tetragonal strontium titanium trioxide (I4/mcm, #140), Pb dopant on a Ti site (PbTi), 1 in 8 / PBEsol / substitution energy E_sub 8.13 eV
ZnCu2GeTe4 (I-4, #82), Pt dopant on a Cu site (PtCu) (site 2 of 2), 1 in 8 / HSE06 (remark: doubtful: it includes the strain energy of another functional's geometry) / substitution energy E_sub 0.78 eV
NbRbOBr4 (C2, #5), Sr dopant on a Rb site (SrRb), 1 in 4 / MACE-MPA-0+D3(BJ) (machine-learned potential) / substitution energy E_sub -2.00 eV
Zn3HgSe2Te2 (P3m1, #156), Bi dopant on a Se site (BiSe) (next to 4 Zn), 1 in 8 / HSE06 (remark: doubtful: it includes the strain energy of another functional's geometry) / substitution energy E_sub 2.73 eV
IrTi2Ge2 (C2/m, #12), Sb dopant on a Ge site (SbGe) (4-fold site), 1 in 12 / PBEsol / substitution energy E_sub 1.20 eV
zinc metagermanate ilmenite, Cu dopant on a Ge site (CuGe), 1 in 8 / PBEsol / substitution energy E_sub 5.03 eV
In5AlP4As2 (Pm), Sn substituting for Al, 1 in 4 / MS1 (remark: doubtful: it includes the strain energy of another functional's geometry) / substitution energy E_sub 1.93 eV
Pd2Pt5Y (Pbam, #55), Cu dopant on a Pd site (CuPd), 1 in 8 / mBEEF (remark: doubtful: it includes the strain energy of another functional's geometry) / substitution energy E_sub -0.03 eV
barium metatantalate (C2/m, #12), Mo dopant on a Ta site (MoTa), 1 in 12 / SOGGA (remark: doubtful: it includes the strain energy of another functional's geometry) / substitution energy E_sub 3.70 eV
CuScRa2O4 (P4/mmm, #123), Mn dopant on a Sc site (MnSc), 1 in 4 / r²SCAN / substitution energy E_sub 4.30 eV
TaMo3C2N2 (P-6m2), P substituting for C, 1 in 8 / MACE-MPA-0 (machine-learned potential) / substitution energy E_sub 0.08 eV
Sb2Se2Te (R-3m, #166), I dopant on a Te site (ITe), 1 in 7 / r²SCAN+D3(BJ) / substitution energy E_sub 0.02 eV